Calculated properties

MoIr8 [I4/mmm], (100) surface, 8.1 Å film by r2SCAN -> work function Φ 4.78 eV
AlNb3C2N2 [P3m1, No. 156] by LAK -> mean density of states in a window of roughly ±0.4 eV centred on EF 0.444 states/eV per atom
InRhLa [P-62m, No. 189], (10-10) face, 13.1 Å thick layer by MS0 -> computed band gap 0.00 eV
copper(III) oxide (Cu2O3) [Fdd2, No. 43], Cd-for-Cu substitution, substituted fraction x = 1/12 by r2SCAN -> energy of substitution 0.07 eV